1. reaction Al(iPr-amd)(CH3)* → Al(iPr-amd)* + CH3* on Al/Cu-terminated η2-CuAl(001) (axes b < c < a), iPr-amd: N,N'-diisopropylacetamidinate: harmonic transition-state theory on r²SCAN+rVV10//rev-vdW-DF2 (remark: the same calculation in rev-vdW-DF2 missed its lab check on barriers; the barrier may be far too high, as the path may not begin at the reactant's lowest pose) log10 of the forward rate constant in s⁻¹ at 200 °C 2.7, log10 of the forward rate constant in s⁻¹ at 300 °C 5.1, log10 of the forward rate constant in s⁻¹ at 400 °C 6.7, log10 of the site-normalized backward rate constant in s⁻¹ at unit coverages, 300 °C 9.7
2. Hf adatom on bare AlN(101̄0): r²SCAN+rVV10 distance to the closest N atom at the transition state for the easiest surface hop 1.92 angstrom, elevation above the unadsorbed surface's outermost atom at the activated state of the easiest hop 1.79 angstrom, net Bader charge at the saddle point of the lowest-energy hopping path 0.65 e, absolute Hirshfeld spin moment of the adatom at the saddle point of the easiest hop 0.69 μ_B
3. gaseous BMe2(OPh), name: dimethyl(phenoxy)borane: binary-encounter-Bethe (BEB) theory on Hartree-Fock orbitals with an ωB97M-V threshold (remark: not checked against measurements) incident electron energy at maximum ionization cross section 77 eV
4. a-In-Zn-O (cation ratio In:Zn = 1:1), Zn atom (bonded to 4 O; 3.90 Å from the defect) at an O vacancy (charge +2; the missing O was bonded to 4 In; nearest metals In at 2.3 Å, In at 2.5 Å, In at 2.7 Å, In at 2.8 Å and Zn at 3.1 Å): HSE06 on r²SCAN geometries (remark: such values missed their lab check; a learned potential made the glass; includes a lasting rearrangement of the glass; the sign means little, as η is near 1) ⁶⁷Zn quadrupolar coupling constant C_Q 13.2 MHz
5. layered hexagonal Al₀.₆₇Sc₀.₃₃N co-doped with 8.33 cat% Zn and 8.33 cat% Si, held flat, stress-free, one quasi-random Al24Sc16Si4Zn4N48 cell: r²SCAN+rVV10 (remark: not checked against measurements) energy difference from the wurtzite phase, E − E_wurtzite 114.6 meV per formula unit
6. reaction AlH(CH₃)₂* → AlH(CH₃)* + CH₃* on Al/Ni-terminated NiAl(110) precovered with 3.2 PF₃ per nm², 0.94 nm² cell: r²SCAN+rVV10//rev-vdW-DF2 (remark: the same calculation in rev-vdW-DF2 missed its lab check on clean surfaces' barriers) transition-state energy relative to the adsorbed reactant 0.35 eV, Ea of the reverse step, with the products adsorbed apart as the reference 0.55 eV, apparent activation energy relative to the gas-phase reactant -1.60 eV, ΔEa,app (covered − clean), with gas-phase reference states 0.18 eV
7. a-Ga-Zn-O (cation ratio Ga:Zn = 5:1), O atom (bonded to 3 Ga; 3.57 Å from the defect) at interstitial H (charge -1; as a hydroxyl; nearest metals Ga at 2.3 Å, Zn at 2.4 Å, Ga at 2.6 Å, Ga at 3.1 Å and Zn at 3.2 Å): HSE06 on r²SCAN geometries (remark: such values missed their lab check; a learned potential made the glass; metals trap two of the electrons) ¹⁷O quadrupolar coupling constant C_Q 5.92 MHz
8. m-hafnium oxide, vacant Hf site next to a H interstitial, net spin 0 μB at charge +1 and 1 μB at charge 0, in a metastable form at charge 0: HSE06 mass-weighted displacement ΔQ between charge states +1 and 0 5.40 amu^½ Å, largest shift in atomic position between the relaxed +1 and 0 charge states 0.75 angstrom